Simulation summary

- tetragonal As3GaLa2Ni4 [P-4m2, no. 115]: r2SCAN dNN(Ni–As) 2.41 angstrom, dNN(Ni–Ga) 2.41 angstrom, dNN(La–As) 3.16 angstrom
- triclinic NiO18V11 [P1, no. 1]: r2SCAN+U ⟨q_Bader⟩(Ni) 1.31 e, ⟨q_Bader⟩(V) 1.97 e, ⟨q_Bader⟩(O) -1.28 e
- orthorhombic ordered K0.75Na0.25Br [Cmmm, no. 65]: r2SCAN+rVV10 splitting of the top two valence bands 0.00 eV
- tetragonal AgLa2Ni [P4/mmm, no. 123]: r2SCAN Ni quadrupolar coupling constant CQ (absolute value) 1.91 MHz, highest zero-field quadrupole resonance frequency of the Ni nuclei 0.955 MHz, zz component of the Ag electric-field-gradient tensor in its principal axis system -0.53 ×10²¹ V/m², η of the EFG at Ag 0.00
- tetragonal Al7CuLa2 [P-4m2, no. 115]: r2SCAN Cu quadrupolar coupling constant CQ (absolute value) 14.9 MHz, highest zero-field quadrupole resonance frequency of the Cu nuclei 7.44 MHz
- K2CeAg2Se4 [C2/m]: r2SCAN+rVV10 K 3p orbital occupancy per atom 6.0, mean energy of the filled potassium 3p states measured from the valence band edge -13.87 eV, Ag 4d orbital occupancy per atom 9.8, mean energy of the filled silver 4d states measured from the valence band edge -3.87 eV, Ce 5d orbital occupancy per atom 2.2, Ce 4f orbital occupancy per atom 1.1
- monoclinic ClLaMoO4 [P21/c, no. 14]: r2SCAN shifted to the HSE06 gap RI (long-wavelength limit) 2.09, ion-clamped dielectric constant 4.35, n(589 nm) 2.14, static electronic birefringence 0.036, Δn(589 nm) 0.039, Abbe number (νd) 27
- monoclinic Br12K4OTi4 [C2/m, no. 12]: r2SCAN+U+rVV10 max. atomic-sphere spin moment ms 0.97 μ_B
- tetragonal MoRh4Zn3 [P4/mmm, no. 123]: r2SCAN Mo 4d orbital occupancy per atom 5.1, occupied Mo 4d band centre relative to EF -3.85 eV, Rh 4d orbital occupancy per atom 8.5, occupied Rh 4d band centre relative to EF -2.99 eV, Zn 3d orbital occupancy per atom 10, occupied Zn 3d band centre relative to EF -7.39 eV
- TiGaAl [Cmcm]: r2SCAN ⟨q_Bader⟩(Ti) 1.06 e, ⟨q_Bader⟩(Ga) -0.94 e, ⟨q_Bader⟩(Al) -0.12 e
- tetragonal Cu4La2Si3Zn [P-4m2, no. 115]: r2SCAN ε1 at 633 nm 0.73, dielectric loss factor ε″ at 633 nm wavelength 14
- monoclinic AgPt2Sr2 [C2/c, no. 15]: r2SCAN L* value 72, CIE 1976 a* coordinate -1, colour coordinate b* 2, C* (CIELAB color) 2
- CaS [P63/mmc]: r2SCAN + spin-orbit coupling spin-splitting energy ΔE (VB) 0.00 meV, valence-band spin-splitting coefficient α 0.00 eV Å, SOC-induced conduction-band spin splitting 0.00 meV, CB spin-splitting coefficient α 0.00 eV Å
- triclinic Bi3O7V [P-1, no. 2]: HSE06 calculated smallest direct gap 3.84 eV, calculated energy gap including spin-orbit interaction 3.62 eV, calculated minimum direct band gap with spin-orbit coupling 3.65 eV
- trigonal CaHfO8P2 [P-3m1, no. 164]: r2SCAN shifted to the HSE06 gap absorption threshold for vertical transitions at α = 1 μm⁻¹ 5.87 eV, calculated onset energy in excess of the band gap Eg 0.10 eV, absorption threshold for vertical transitions at α = 10 μm⁻¹ 6.74 eV, absorption coefficient at 589 nm from direct transitions 0.00 per μm, ideal solar conversion efficiency of a 0.5 micron thick PV cell without phonon-assisted absorption 0.0 %
- orthorhombic Ca6Mg5Sr [Cmmm, no. 65]: r2SCAN (remark: metallic, and in good metals electrons carry most of the heat) bulk modulus divided by modulus of rigidity 2.01, longitudinal speed of sound 4.53 km s⁻¹, transverse sound velocity 2.48 km s⁻¹, vm 2.76 km s⁻¹, Debye temperature 254 K, minimum lattice thermal conductivity 0.50 W/(m K)